Computed values

reaction Ni(CH2CHCH2)2* → Ni(CH2CHCH2)* + CH2CHCH2* on Ni/Si-terminated NiSi(111) precovered with 5.2 CH3 per nm², cell cross-section 1.16 nm^2; rev-vdW-DF2 (remark: the saddle has no imaginary mode on a rigid slab; the surface itself rearranges; the layer rearranges into a higher form than its reference, and a lower one may exist; getting through the layer probably has a higher barrier; the saddle is mainly another motion than the bond's breaking); nickel-carbon distance in the activated complex (bond being broken) 2.21 Å; total net Bader charge of the adsorbed species in the TS geometry -2.01 e; zero-point energy correction to the forward activation energy 0.01 eV
the reaction Ni(CH3C(CH2)CH3)Cl* → NiCl* + CH3C(CH2)CH3* on Al-terminated Ni2Al3(10-11); rev-vdW-DF2; nickel-carbon distance in the activated complex (bond being broken) 3.20 Å; ν‡ (magnitude of the imaginary frequency, fixed slab) 34 cm-1; total net Bader charge of the adsorbed species in the TS geometry -2.27 e; zero-point energy correction to the forward activation energy -0.03 eV